At the HSE06 on r²SCAN geometries level, the recoil ejection of F from the surface of initially bare diamond(100), with symmetric dimers (2×1), then modified (added F: 2.0 per nm²) (topmost F, bonded to 1 surface C atom, initial velocity along the outward normal, 1.01 nm² supercell, T = 0 K) (remark: the same calculation in r2SCAN missed its lab check on differences between elements' cohesive energies) shows an unrelaxed removal energy of neutral F (all atoms fixed) of 5.06 eV.
According to LAK on r²SCAN geometries, a Ga atom (bonded to 5 O at 1.85 to 2.00 Å) in amorphous 2:1:3 indium-gallium-zinc oxide (quenched, defect-free, sample ID 6) (remark: such values missed their lab check; a learned potential made the glass) has a ⁷¹Ga NMR quadrupolar coupling parameter C_Q of 14.8 MHz.
According to DFT-r2SCAN, an O atom (bonded to 4 In; 3.73 Å from the defect) at an O vacancy holding one H (charge -1; as H on metal; the missing O was bonded to 3 In; nearest metals In at 1.7 Å, In at 1.9 Å, In at 2.2 Å, In at 3.3 Å and In at 3.7 Å) in glassy In2O3 (remark: such values missed their lab check; a learned potential made the glass; the structure isn't a minimum in HSE06; it may ionize in a larger cell; metals trap two of the electrons, and in HSE06 such forms are almost never as stable as charge +1) has a nuclear quadrupole coupling constant C_Q of ¹⁷O of -1.33 MHz and a quadrupole asymmetry parameter η of 0.68.
According to ωB97X-D3(BJ), gaseous SeCl(NEt2)⁻ (doublet, in loosely held pieces, anion of: chloro(diethylamido)selenium) has a zero-point vibrational energy (ZPVE) of 3.826 eV.
At the LAK on r²SCAN geometries level, Ge (Fd-3m) with O on 0.781% of the Ge sites (3.4×10²⁰ cm⁻³) (periodic array of neutral dopants, at the undoped r2SCAN lattice, site symmetry mm2, no spin-orbit coupling, conduction band edge taken at L) (remark: not checked against measurements; another form is close in energy, and other methods may prefer it; its carriers are neither clearly free nor bound) shows a doping shift ΔE_v of the lowest-energy component of the split VB edge of -0.132 eV, a spectral weight in the lowest-energy level arising from valence band edge splitting of 21 %, an energy shift upon doping of the second-lowest component of the split valence band maximum of -0.069 eV, a spectral weight of the second-lowest VBM-derived level of 31 %, a doping-induced shift of the third-lowest level into which the valence band edge splits of -0.008 eV and a spectral weight of the third-lowest level into which the valence band edge splits of 31 %.
At the DFT-r2SCAN level, Cl at the Σ5 (310)/[001] symmetric tilt GB in body-centred cubic W (solute swapped for a W atom 0.9 Å from the plane of the boundary, one per 0.79 nm² of boundary area) (remark: this method missed its lab check) shows a solute binding energy relative to a substitutional site in bulk W, negative if bound of -2.34 eV.
At the G0W0@r²SCAN + r²SCAN relaxation energies level, Au at an interstitial site (Au_i) in ordered inverse spinel Zn2SnO4 (space group P4_122) (remark: a lower state may be missing; the guest may have taken a host atom's site; spin-orbit coupling matters here, and is left out; less sure for a partly filled d or f shell; an unsure finite-size correction; the host's gap may be too narrow; not converged with the cell's size; not checked against measurements) shows an ε(3+/4+) − E_v of 0.80 eV.
At the DFT-r2SCAN level, vanadium (V, which isn't a vacancy) on La's site in hexagonal La2O3 (space group P-3m1) (net spin 1 μB at charge +1 and 2 μB at charge 0) shows an offset ΔQ of the potential energy curve minima for charge states +1 and 0 of 2.37 amu^½ Å and a largest atomic displacement between the +1 and 0 charge states of 0.14 Å.
At the r²SCAN+rVV10 level, t-HfO2 (space group P42/nmc) with 3.12% of the anion sites occupied by Se (variable-cell relaxation to zero stress, Hf32O62Se2 supercell) (remark: the tetragonal cell is distorted, and is tetragonal only on average) shows a mean atomic charge of Hf from Bader analysis of 2.71 e, a mean atomic charge of O from Bader analysis of -1.36 e and a mean atomic charge of Se from Bader analysis of -1.06 e.
According to r²SCAN on HSE06 geometries, In at the Sn position next to N at the O position (In_Sn–N_O) in tetragonal rutile SnO2 (charge +3, spin 1/2, about C1 symmetry, nucleus: N with 2 O at 1.34 to 1.36 Å and 1 In at 2.29 Å, part of the defect and with the most spin) (remark: in a test radical the isotropic part was over 25% off the all-electron value) has a ¹⁴N Fermi contact hyperfine constant of 55.1 MHz and a ¹⁴N anisotropic hyperfine constant b (A∥ = a + 2b) of 37.3 MHz.
At the DLPNO-CCSD(T)/CBS//B3LYP-D4 plus ωB97M-V/SMD solvation level, aqueous-phase OH⁻ attack cleaving the Hf–N linkage of the Hf(OH)3-NH2 cluster representing an oxidized hafnium nitride surface (with 3 extra water molecules treated explicitly, 1 mol L⁻¹ etchant, via hydrolysis) (remark: this method missed its lab check; includes the metal's uptake of water; the metal may hold too few waters) shows a free energy of the pre-reaction complex with respect to the isolated reactants at 25 °C of -149.7 kJ mol⁻¹, a Gibbs energy of the activated complex for hafnium–nitrogen bond rupture minus that of the isolated reactants at 25 °C of -99.6 kJ mol⁻¹ and a ΔG(separated reactants → product complex) at 25 °C of -132.9 kJ mol⁻¹.
At the PBEsol on r²SCAN+rVV10 geometries level, a free-standing (110) film of 6 cation layers cut from rutile (P42/mnm) SnO2 (2×1 cell, bare, doped with 1 Ti for Sn per 43 Å² cell, dopants in the outermost cation layer) (remark: the same calculation in r2SCAN+rVV10 missed its lab check) shows an energy of Ti segregation from the film's central layers (negative if exothermic) of -0.521 eV per Ti.
At the PBEsol on HSE06 geometries level, interstitial H (charge +1; 1.0 Å into the amorphous SiO2 from the Si/SiO2 interface at the channel's upper face; nearest its centre are H at 0.0 Å, O at 1.0 Å and O at 1.7 Å) in a stack of ZrO2/SiO2 (IL)/Si(001) (remark: atoms' shifts narrowly missed their lab check; one small model of the interface) shows an initial-state O 1s binding energy shift due to the defect, for a single atom 2.5 Å from the defect centre of 0.40 eV, an initial-state Si 2p binding energy shift due to the defect, for a single atom 2.6 Å from the defect centre of 0.65 eV, an initial-state O 1s binding energy shift due to the defect, for a single atom 2.7 Å from the defect centre of 0.39 eV, an initial-state O 1s binding energy shift due to the defect, for a single atom 3.4 Å from the defect centre of 0.39 eV, an initial-state O 1s binding energy shift due to the defect, for a single atom 3.8 Å from the defect centre of 0.29 eV and an initial-state Si 2p binding energy shift due to the defect, for a single atom 3.8 Å from the defect centre of 0.37 eV.
According to ωB97M-V/SMD//B3LYP-D4, the aqueous-phase HF attack that cleaves the Hf–O bond of the Hf-silicate model cluster Hf(OSiH3)2(OH)-OSiH3 (3 extra explicit H2O, [etchant] = 1 M, incoming ligand coordinates to the metal first) (remark: this method missed its lab check; includes the metal's uptake of water; the metal may hold too few waters; forms with a further bridge, which can be much lower, were left out) has a free energy of the pre-reaction complex with respect to the isolated reactants at 25 °C of -57.2 kJ mol⁻¹, a first transition-state free energy referenced to the reactants at infinite separation (hafnium–fluorine bond formation, 25 °C) of -14.1 kJ mol⁻¹, a relative Gibbs energy of intermediate 1 (bond intact, new group other than H2O on the metal center, 25 °C, separated reactants = 0) of -86.1 kJ mol⁻¹, a Gibbs free energy of TS2 (3 H transfers) relative to the separated reactants at 25 °C of -53.3 kJ mol⁻¹, a Gibbs free energy of the second intermediate (bond intact, new non-water ligand on the metal) relative to the separated reactants at 25 °C of -59.2 kJ mol⁻¹ and a Gibbs free energy of TS3 (Hf-O bond cleavage) relative to the separated reactants at 25 °C of -25.8 kJ mol⁻¹.
According to RPBE on r²SCAN geometries, Re-for-Ni substitution in amorphous Ni50Zr50 (avg. over sites) (remark: not checked against measurements; a learned potential made the glass; only 1 site gave a value; sites were chosen for an easy hop of the host's atom) has a binding energy to a neighboring Ni vacancy (positive = attractive) of -0.18 eV and a vacancy-mediated migration barrier into an adjacent Ni vacancy of 0.71 eV.
According to ωB97X-D3(BJ), the transition state of the gas-phase protolysis Ti(N(CH3)2)2Cl2 + HI → Ti(N(CH3)2)2ClI + HCl (on the singlet surface) has an absolute frequency of the imaginary mode of 285 cm⁻¹ and a Hirshfeld charge of the first reactant fragment of 0.04 e.